[MACE-MPA-0 (machine-learned potential)] Ga2AsSb in Pmm2, +1.2% biaxial strain in the (100) plane: volume = 27.1 Å³/atom